DFT results

The (110) surface of CoPd4Al5 (P4/mmm) (6.3 Å film) was studied in r2SCAN meta-GGA, where its total magnetic moment per atom equals 0.09 μ_B/atom.
Within HISS, the (110) surface of LaTa2Fe3 (P4/mmm) (8.6 Å film) is found to have a total magnetic moment per atom of 0.79 μ_B/atom.
Cs2IrCl4Br2 (I4/mmm) was studied in DFT (PBEsol), where its total magnetic moment per atom equals 0.11 μ_B/atom.
the (100) monoclinic CoCuAl surface (#11) (11.5 Å thick) was studied in r2SCAN meta-GGA, where its total magnetic moment per atom equals 0.56 μ_B/atom.
Within PBEsol+SOC, monoclinic Na$_{2}$Li$_{2}$NpO$_{5}$ (#8) is found to have a total magnetic moment per atom of 0.08 μ_B/atom.
the (110) tetragonal Co$_{2}$Pt surface (#139) (3.7 Å thick) was studied in r2SCAN meta-GGA, where its total magnetic moment per atom equals 1.49 μ_B/atom.
Within r2SCAN meta-GGA, a (110) film of NiFe (about 10 Å thick ({110} on the underlying cubic axes), with Mn for the outermost Fe) is found to have a total magnetic moment per atom of 1.97 μ_B/atom.
The (100) surface of MnNi2Cu (I4/mmm) (7.2 Å film) was studied in HSE06 hybrid DFT, where its total magnetic moment per atom equals 1.35 μ_B/atom.